formula, symmetry, case, functional, remark, [001] migration barrier ΔE_mig without zero-point vibrational energy (ZPVE) [eV], ZPE-corrected migration barrier in the [001] direction (ZPE from r2SCAN) [eV]
TaN, P-62m, "B hopping between interstitial positions, stable configuration: substitutional B on the N sublattice plus the ejected N atom", r2SCAN+rVV10 on rescaled r2SCAN geometries, not checked against measurements, 3.24, 3.21
Ti2N, P42/mnm, "P hopping between interstitial positions, stable configuration: substitutional P on the N sublattice plus the ejected N atom", RPBE on rescaled r2SCAN geometries, "not checked against measurements; the lowest interstitial has a host atom off its site, which may take a high barrier to reach; in the undisturbed crystal it would dissolve less, bind to vacancies more strongly and perhaps move faster; a lower path may have been missed; reaching this path from the most stable site may cost more", 0.63, 0.60